Calculated properties

Mo1 Se8 W3 (P-6m2, #187) | r²SCAN+rVV10 | electron band mass: 0.55 m_0
alpha-quartz SiO2 (P3221), -0.5% biaxial strain in the (0001) plane | PBE+D4 (remark: doubtful: the differences between the cells may be largely numerical noise or rounding) | electron band mass: 0.49 m_0 [measured: SiO2 (amorphous): electron mass = 0.5 m_e (film, tunnelling effective mass, thermally grown thin oxide, Fowler-Nordheim tunnelling)]
C2 Hf1 Si1 (P3m1, #156), -2% uniaxial strain along [0001] | AM05 | electron band mass: 0.30 m_0
Ge1 S1 Sb2 Te3, ultrathin sheet | GLLB-SC | electron band mass: 0.13 m_0
Ge3 N8 Si3 (Pm, #6), +2% biaxial strain in the (010) plane, other dimensions held | PBE+D3 | electron band mass: 0.39 m_0
CdZnSe2 (P-3m1), on the lattice of CdZnTe2 | rev-vdW-DF2 | electron band mass: 0.13 m_0
Sn2SiGeO8 (Pmmn) | LAK | electron band mass: 0.27 m_0
Al2 Ga1 In4 P7 (R3m, #160), at 0.5 GPa | GGA-PBEsol | electron band mass: 0.12 m_0
Ca3 O4 V1 (Pm-3m, #221) | RPBE+U | electron band mass: 0.38 m_0
C6 Pb1 Si5 (P3m1, #156) | GLLB-SC | electron band mass: 0.42 m_0
KF (Fm-3m), at 4 GPa | optB88-vdW | electron band mass: 0.52 m_0
Ba3 O7 Sn2 (I4/mmm, #139) | optB88-vdW | electron band mass: 0.36 m_0
Cd1 S3 Se3 Zn5 (P3m1, #156) | GGA-PBEsol | electron band mass: 0.11 m_0
O6 Sn2 Ti1 Zr1 (R3m, #160) | GGA-PBE | electron band mass: 1.42 m_0
Mo3 Te8 W1 (Pmm2, #25) | r2SCAN meta-GGA (remark: doubtful) | electron band mass: 0.54 m_0
Nb1 O5 Ta1 (P21/m, #11) | GGA-PBE (remark: doubtful) | electron band mass: 0.43 m_0
Al4 S1 Se2 Te1 (R3m, #160) | PBE+D3(BJ) | electron band mass: 0.40 m_0
In8TeSeS6 (Cm), -0.5% biaxial strain in the (010) plane | GGA-PBE (remark: doubtful: the result may have an error that comes from the set-up or the analysis) | electron band mass: 0.39 m_0
Ba3Pb2O7 (I4/mmm) | LAK | electron band mass: 0.34 m_0
Hg1 S2 Te2 Zn3 (P3m1, #156) | PBEsol+D3 (remark: doubtful: the gap is so narrow that the bands may be inverted) | electron band mass: 0.07 m_0
In1 N2 Sc1 (P4/mmm, #123) | RPBE+SOC (remark: doubtful: the gap is so narrow that the bands may be inverted) | electron band mass: 0.08 m_0
Ga4Se3S (R3m) | PBE+D3(BJ) | electron band mass: 0.14 m_0
NaBiTi2O6 (P4mm) | PW91 (remark: doubtful: it relaxed to a cell whose proportions differ from the given one's by over 8%) | electron band mass: 0.91 m_0
Al1 Ga1 O3 (Cm, #8) | GGA-PBEsol | electron band mass: 0.31 m_0
B4 Co3 La1 O12 (R32, #155), +1% biaxial strain in the (0001) plane | GGA-PBEsol | electron band mass: 1.73 m_0
Ge1 Mg4 O12 Si2 Sn1 (P1, #1) | rSCAN | electron band mass: 0.50 m_0
ScCu2InO4 (C2/m) | DFT-LDA | electron band mass: 0.49 m_0
Cs2PtC2 (P-3m1) | AM05 | electron band mass: 0.32 m_0
Sb2STe2, sheet | GGA-PBE | electron band mass: 0.12 m_0
Ca1 S1 Se1 Zn1 (P3m1, #156) | rSCAN | electron band mass: 0.22 m_0
cubic BaTiO3, +1.2% biaxial strain in the (001) plane | GGA-PBE | electron band mass: 0.61 m_0 [measured: BaTiO3 (P4mm): electron mass = 6.5 m_e (n-type)]
MnI2, sheet, -1% uniaxial strain along a shortest lattice vector | GGA-PBEsol (remark: doubtful) | electron band mass: 0.90 m_0